P_O in monoclinic HfO2 (charge state 0, total spin 1/2, O site with CN = 3 (avg. O–Hf 2.08 Å), point group ≈ C1) was studied in r2SCAN on HSE06 geometries (remark: this charge is never the stable one), where its net spin on all the Hf atoms equals 0.09 electrons, its net spin on all the O atoms equals 0.30 electrons and its net spin on all the P atoms equals 0.61 electrons.